compound, symmetry, case, method, remark, result
orthorhombic ZrVCu, "Imma, No. 74", -, optB88-vdW, -, electronic DOS in a window of about ±0.2 eV centered on the Fermi energy 1.554 states/eV per atom
hexagonal BaLiSn, "P6₃/mmc, No. 194", -, r²SCAN, doubtful: it relaxed to a cell whose proportions differ from the given one's by over 8%, electronic DOS in a window of about ±0.2 eV centered on the Fermi energy 1.473 states/eV per atom; Voigt–Reuss–Hill shear modulus 7.97 GPa; Hill Young's modulus E_H 21.53 GPa; elastic stiffness c11 43.57 GPa; elastic stiffness c12 18.09 GPa; elastic stiffness c13 22.62 GPa
tetragonal ordered Ta₀.₅Nb₀.₅Pd, "P4/mmm, No. 123", -, MS0, -, electronic DOS in a window of about ±0.2 eV centered on the Fermi energy 0.713 states/eV per atom
orthorhombic W₂IrNi, "Pmm2, No. 25", "+3% strain along the [100] axis, no transverse cell relaxation", r²SCAN, -, electronic DOS in a window of about ±0.2 eV centered on the Fermi energy 0.632 states/eV per atom; average electron speed at the Fermi level 4.269 10⁵ m/s; elastic strain energy 21.05 meV per atom; stress along the uniaxial loading direction (positive for tension) 15.29 GPa
tetragonal SrGaP, "P4/nmm, No. 129", -, LDA (VWN), -, electronic DOS in a window of about ±0.2 eV centered on the Fermi energy 0.210 states/eV per atom
orthorhombic Zr₃VN₄, "Pmm2, No. 25", at the lattice parameters of Zr₃TiN₄, AM05, -, electronic DOS in a window of about ±0.2 eV centered on the Fermi energy 0.505 states/eV per atom
Mn, R-3m, -, HSE, "doubtful: the cells may differ in a second way, such as a distortion that only some of them made, so their differences needn't come from the stated change", electronic DOS in a window of about ±0.2 eV centered on the Fermi energy 0.808 states/eV per atom; average electron speed at the Fermi level 3.652 10⁵ m/s
cubic TiNbMoPt, "F4̄3m, No. 216", -, GGA-PBEsol, -, electronic DOS in a window of about ±0.2 eV centered on the Fermi energy 0.948 states/eV per atom; average electron speed at the Fermi level 3.337 10⁵ m/s; Voigt–Reuss–Hill shear modulus 81.43 GPa; Hill Young's modulus E_H 217.8 GPa; elastic stiffness c11 320.4 GPa; elastic stiffness c12 175.1 GPa
orthorhombic CaYGe₂, "Amm2, No. 38", -, HSEsol, -, electronic DOS in a window of about ±0.2 eV centered on the Fermi energy 0.444 states/eV per atom; average electron speed at the Fermi level 4.528 10⁵ m/s
orthorhombic Ti₄Ru₃Cu, "Pmmm, No. 47", -, r²SCAN, -, electronic DOS in a window of about ±0.2 eV centered on the Fermi energy 0.602 states/eV per atom
TiPtAu, P4/nmm, -, AM05, -, electronic DOS in a window of about ±0.2 eV centered on the Fermi energy 0.422 states/eV per atom
trigonal TaWS₃Te, "P3m1, No. 156", +1% axial strain in the [11̄00] direction, r2SCAN+D3(BJ), -, electronic DOS in a window of about ±0.2 eV centered on the Fermi energy 0.426 states/eV per atom; elastic strain energy 1.214 meV per atom; stress along the uniaxial loading direction (positive for tension) 1.875 GPa
RuNiMgGa, F-43m, -, HSE, -, electronic DOS in a window of about ±0.2 eV centered on the Fermi energy 0.293 states/eV per atom; average electron speed at the Fermi level 7.693 10⁵ m/s; Voigt–Reuss–Hill shear modulus 90.08 GPa; Hill Young's modulus E_H 227.5 GPa; elastic stiffness c11 255.0 GPa; elastic stiffness c12 112.0 GPa
B19 VPt, -, -, HSE, -, electronic DOS in a window of about ±0.2 eV centered on the Fermi energy 0.744 states/eV per atom; average electron speed at the Fermi level 4.146 10⁵ m/s
hexagonal Hf₄AuSnN₂, "P6̄m2, No. 187", -, DFT-LDA, -, electronic DOS in a window of about ±0.2 eV centered on the Fermi energy 0.380 states/eV per atom
A15 Ta₃Au, -, -0.5% axial strain in the [001] direction, DFT-LDA, -, electronic DOS in a window of about ±0.2 eV centered on the Fermi energy 1.426 states/eV per atom